First-principles data

crystal	space group	functional	density of states within about 0.2 eV of the Fermi level [states/eV per atom]
orthorhombic Au₃Cu	No. 59	DFT-HSE06	0.254